Calculated properties

iron monoaluminide [Pm-3m], in shear on (110) along [001], other stresses relaxed
functional: r²SCAN
remark: this method missed its lab check; a lower, probably false magnetic state was set aside; run without spin, though a magnetic state lies lower at the highest stress; in r2SCAN an instability sets in before the peak
theoretical shear strength at the first true-stress peak: 24.1 GPa
ratio of ideal shear strength to shear modulus: 0.148

CdS [F-43m], in shear on (111) along [11-2], other stresses relaxed
functional: GGA-PBEsol
remark: the same calculation in r2SCAN missed its lab check; another distortion may set in much earlier
theoretical shear strength at the first true-stress peak: 2.23 GPa

Ag₃Sn [Pmmn], D0a structure, axes b < c < a, in shear on (001) along [010], other stresses relaxed
functional: r²SCAN
remark: this method missed its lab check
theoretical shear strength at the first true-stress peak: 2.47 GPa
ratio of ideal shear strength to shear modulus: 0.081

AlAs [F-43m], under a constant hydrostatic pressure of 8 GPa, in shear on (111) along [11-2], other stresses relaxed, stress and strain counted from the hydrostatic state
functional: GGA-PBEsol
remark: not checked against measurements
theoretical shear strength at the first true-stress peak: 3.29 GPa
engineering shear strain at peak shear stress: 24.5 %

scandium nitride [Fm-3m], in shear on (001) along [110], other stresses relaxed
functional: r²SCAN
remark: this method missed its lab check; in r2SCAN an instability sets in before the peak
theoretical shear strength at the first true-stress peak: 29.9 GPa
ratio of ideal shear strength to shear modulus: 0.166

silicon nitride [P31c], α-Si3N4-type structure, in shear on (0001) along [11-20], other stresses relaxed
functional: HSE06 on r²SCAN geometries
remark: the same calculation in r2SCAN missed its lab check; the indices depend on the axes' setting, which may be turned 180° about c from the usual one
ideal shear strength (estimated at the r2SCAN peak strain): 47.7 GPa

germanium [Fd-3m], ordered alloy with Se substituting for 1 of 16 Ge atoms, neutral Ge15Se cell of symmetry F-43m, in shear on (111) along [11-2], other stresses relaxed
functional: GGA-PBEsol
remark: not checked against measurements; earlier instabilities weren't tested
theoretical shear strength at the first true-stress peak: 3.23 GPa
engineering shear strain at peak shear stress: 29.9 %
relative change in ideal shear strength τ_max vs. the pure host: -31.7 %

SnS2 [P-3m1], 1T polytype, in shear on (0001) along [-1100], other stresses relaxed
functional: rev-vdW-DF2
remark: the same calculation in r2SCAN+rVV10 missed its lab check; the indices depend on the axes' setting, which may be turned 180° about c from the usual one
theoretical shear strength at the first true-stress peak: 1.00 GPa

indium phosphide [F-43m], ordered alloy with Cd substituting for 1 of 8 In atoms, neutral In7CdP8 cell of symmetry F-43m, in shear on (111) along [11-2], other stresses relaxed
functional: RPBE
remark: not checked against measurements; another distortion may set in much earlier; earlier instabilities weren't tested
theoretical shear strength at the first true-stress peak: 4.10 GPa
engineering shear strain at peak shear stress: 42 %
relative change in ideal shear strength τ_max vs. the pure host: -7.1 %

CoSi2 [Fm-3m], fluorite-type structure, in shear on (110) along [001], other stresses relaxed
functional: GGA-PBEsol
remark: the same calculation in r2SCAN missed its lab check; in r2SCAN an instability sets in before the peak
theoretical shear strength at the first true-stress peak: 20.1 GPa

lithium fluoride [Fm-3m], in shear on (110) along [1-10], other stresses relaxed
functional: RPBE
remark: the same calculation in r2SCAN missed its lab check; in r2SCAN an instability sets in before the peak
theoretical shear strength at the first true-stress peak: 3.02 GPa

vanadium disilicide [P6₂22], C40 structure, in shear on (0001) along [-12-10], other stresses relaxed
functional: GGA-PBEsol
remark: the same calculation in r2SCAN missed its lab check
theoretical shear strength at the first true-stress peak: 22.9 GPa

hafnium diboride [P6/mmm], AlB2-type structure, in shear on (0001) along [2-1-10], other stresses relaxed
functional: r²SCAN
remark: this method missed its lab check
theoretical shear strength at the first true-stress peak: 44.3 GPa
ratio of ideal shear strength to shear modulus: 0.163

platinum dialuminide [Fm-3m], fluorite-type structure, under a constant hydrostatic tension of 2 GPa, in shear on (001) along [110], other stresses relaxed, stress and strain counted from the hydrostatic state
functional: r²SCAN
remark: not checked against measurements; in r2SCAN an instability sets in before the peak
theoretical shear strength at the first true-stress peak: 16.8 GPa
engineering shear strain at peak shear stress: 42 %

ZrS2 [P-3m1], 1T polytype, in shear on (0001) along [2-1-10], other stresses relaxed
functional: r²SCAN+rVV10
remark: this method missed its lab check; the indices depend on the axes' setting, which may be turned 180° about c from the usual one
theoretical shear strength at the first true-stress peak: 0.51 GPa
ratio of ideal shear strength to shear modulus: 0.051

palladium [Fm-3m], in shear on (111) along [-1-12], other stresses relaxed
functional: r²SCAN
remark: this method missed its lab check; a lower, probably false magnetic state was set aside; in r2SCAN an instability sets in before the peak
theoretical shear strength at the first true-stress peak: 6.49 GPa
ratio of ideal shear strength to shear modulus: 0.228